beta-Co, spin polarization neglected; r2SCAN meta-GGA; density of electronic states g(E) within roughly 0.4 eV on either side of the Fermi level 1.958 states/eV per atom
Hf6CN5 in C2/m, -0.8% uniaxial strain along [100]; r2SCAN meta-GGA; density of electronic states g(E) within roughly 0.4 eV on either side of the Fermi level 0.249 states/eV per atom; total energy per atom referenced to zero strain 1.338 meV per atom; uniaxial tensile stress (negative in compression) -4.327 GPa
Ni2CuO3 in C2/m, -2.4% axial strain in the [001] direction; GGA-PBE; density of electronic states g(E) within roughly 0.4 eV on either side of the Fermi level 0.470 states/eV per atom; spin polarization ratio near the Fermi energy -7.23 %; maximum atom-resolved spin moment 1.297 μB
ordered Fe2As0.5P0.5 in P4mm; SCAN; density of electronic states g(E) within roughly 0.4 eV on either side of the Fermi level 0.674 states/eV per atom; maximum atom-resolved spin moment 2.565 μB
Ni4Pd3 in R-3m, FM ordering; WC; density of electronic states g(E) within roughly 0.4 eV on either side of the Fermi level 1.463 states/eV per atom; spin polarization ratio near the Fermi energy -56.89 %; maximum atom-resolved spin moment 0.797 μB
Pt6CoSi in P4/mmm; GGA-PBE; density of electronic states g(E) within roughly 0.4 eV on either side of the Fermi level 1.018 states/eV per atom; maximum atom-resolved spin moment 2.104 μB
ordered Zr0.25Ti0.75WSi2 in Pm, -0.75% axial strain in the [100] direction; r2SCAN meta-GGA; density of electronic states g(E) within roughly 0.4 eV on either side of the Fermi level 0.540 states/eV per atom; spin polarization ratio near the Fermi energy -0.20 %; maximum atom-resolved spin moment 0.258 μB
AlP2N3 in P-6m2; PBE+D3; density of electronic states g(E) within roughly 0.4 eV on either side of the Fermi level 0.293 states/eV per atom
In5CuO8 in F-43m, +1.5% axial strain in the [001] direction; GGA-PBE; density of electronic states g(E) within roughly 0.4 eV on either side of the Fermi level 0.231 states/eV per atom; total energy per atom referenced to zero strain 0.840 meV per atom; uniaxial tensile stress (negative in compression) 1.416 GPa
Co8WNbTi2 in Pmm2; GGA-PBEsol; density of electronic states g(E) within roughly 0.4 eV on either side of the Fermi level 1.481 states/eV per atom; spin polarization ratio near the Fermi energy -7.75 %; maximum atom-resolved spin moment 0.305 μB
FeTa3S6 in P6_322, -1.5% axial strain in the [0001] direction; GGA-PBE; density of electronic states g(E) within roughly 0.4 eV on either side of the Fermi level 0.364 states/eV per atom; maximum atom-resolved spin moment 0.031 μB
TiWV2O8 in Pm, fixed Hf2WTiO8 cell; GGA-PBEsol; density of electronic states g(E) within roughly 0.4 eV on either side of the Fermi level 0.426 states/eV per atom; spin polarization ratio near the Fermi energy 71.85 %; maximum atom-resolved spin moment 1.685 μB
ordered Ta1.6Nb0.4C in C2/m, +1.5% axial strain in the [100] direction; GGA-PBEsol; density of electronic states g(E) within roughly 0.4 eV on either side of the Fermi level 0.329 states/eV per atom; total energy per atom referenced to zero strain 4.050 meV per atom; uniaxial tensile stress (negative in compression) 6.130 GPa
TaO4 in P4/mcc; r2SCAN meta-GGA; density of electronic states g(E) within roughly 0.4 eV on either side of the Fermi level 0.185 states/eV per atom
Cu3Se2Te in P3m1; GGA-PBE; density of electronic states g(E) within roughly 0.4 eV on either side of the Fermi level 0.346 states/eV per atom
Zr5TiN6 in P-6m2; r2SCAN meta-GGA; density of electronic states g(E) within roughly 0.4 eV on either side of the Fermi level 0.286 states/eV per atom
Bi3Eu in P4/mmm, -0.75% (001) biaxial strain; GGA-PBEsol; density of electronic states g(E) within roughly 0.4 eV on either side of the Fermi level 1.131 states/eV per atom; maximum atom-resolved spin moment 6.795 μB
Ge3Si8C in Cm; GGA-PBEsol; density of electronic states g(E) within roughly 0.4 eV on either side of the Fermi level 0.089 states/eV per atom
Ta2WMoSe8 in Pmm2, +3.6% biaxial strain in the (010) plane, other dimensions held; PBE+D3(BJ) (remark: doubtful); density of electronic states g(E) within roughly 0.4 eV on either side of the Fermi level 0.465 states/eV per atom
simple cubic Sn; r2SCAN meta-GGA; density of electronic states g(E) within roughly 0.4 eV on either side of the Fermi level 0.533 states/eV per atom
KCoNiIn9 in P-6m2, +2.4% biaxial strain in the (10-10) plane; GGA-PBEsol (remark: doubtful: the k-mesh, or the interpolation on it, may be too coarse); density of electronic states g(E) within roughly 0.4 eV on either side of the Fermi level 0.350 states/eV per atom
Ti7C2N5 in C2/m, C2/m configuration, 43% heteroatomic pairs; optB88-vdW; density of electronic states g(E) within roughly 0.4 eV on either side of the Fermi level 0.348 states/eV per atom
Ti2HfC3 in C2/m; GGA-PBEsol; density of electronic states g(E) within roughly 0.4 eV on either side of the Fermi level 0.162 states/eV per atom
TiMo2Ni9 in R3m, +1% uniaxial strain along [0001]; SCAN; density of electronic states g(E) within roughly 0.4 eV on either side of the Fermi level 0.770 states/eV per atom
Pt3TiSe8 in C2/m, -1.2% (100) biaxial strain; r2SCAN+D3(BJ); density of electronic states g(E) within roughly 0.4 eV on either side of the Fermi level 0.234 states/eV per atom; total energy per atom referenced to zero strain 2.268 meV per atom; average in-plane normal stress (+ tensile, − compressive) -1.560 GPa
AuNi in P4/mmm, magnetic moments reversed on every other (110) plane; r2SCAN+rVV10 (remark: doubtful); density of electronic states g(E) within roughly 0.4 eV on either side of the Fermi level 0.979 states/eV per atom
hexagonal Ta5Si3 in P63/mcm; PW91; density of electronic states g(E) within roughly 0.4 eV on either side of the Fermi level 0.634 states/eV per atom
In3Te4 in Fd-3m; r2SCAN meta-GGA; density of electronic states g(E) within roughly 0.4 eV on either side of the Fermi level 0.323 states/eV per atom
Si7C9 in Pmm2, external pressure of 0.5 GPa; r2SCAN+rVV10; density of electronic states g(E) within roughly 0.4 eV on either side of the Fermi level 0.051 states/eV per atom
ZrAl5C6 in C2/m, +1.5% shear strain between [010] and [001]; GGA-PBE; density of electronic states g(E) within roughly 0.4 eV on either side of the Fermi level 0.527 states/eV per atom; total energy per atom referenced to zero strain 0.439 meV per atom; shear stress σs 0.885 GPa
ReMo2WS8 in Pmm2, +0.75% axial strain in the [001] direction; GFN1-xTB (tight binding) (remark: doubtful: it relaxed to a cell whose proportions differ from the given one's by over 8%); density of electronic states g(E) within roughly 0.4 eV on either side of the Fermi level 0.217 states/eV per atom; total energy per atom referenced to zero strain 0.309 meV per atom; uniaxial tensile stress (negative in compression) 0.838 GPa
TaReSi in Ima2, +1.5% biaxial strain in the (100) plane, other dimensions held; GGA-PBEsol; density of electronic states g(E) within roughly 0.4 eV on either side of the Fermi level 0.495 states/eV per atom; total energy per atom referenced to zero strain 12.07 meV per atom; average in-plane normal stress (+ tensile, − compressive) 8.681 GPa